Simulation summary

[r²SCAN] La4Sb3S (space group P2/c), (121) surface: work function = 3.24 eV